{"compound": "Cr₂Se₃", "space_group": "P3̄1c, trigonal", "system": "double counting: fixed, bands: r2scan, kelvin: 600", "method": "r2SCAN+DMFT at 600 K with no U on the anions and a fixed double counting, paramagnetic, with an assumed rate for phonons", "remark": "sensitive to the assumed scattering", "paramagnetic DMFT Seebeck coefficient at 600 K [μV K⁻¹]": -36.8}
{"compound": "CoNiSi", "space_group": "Pnma, orthorhombic", "system": "double counting: fixed, kelvin: 600", "method": "r2SCAN+DMFT at 600 K with a fixed double counting, paramagnetic, with an assumed rate for phonons", "remark": "with mostly assumed scattering", "paramagnetic DMFT Seebeck coefficient at 600 K [μV K⁻¹]": -26}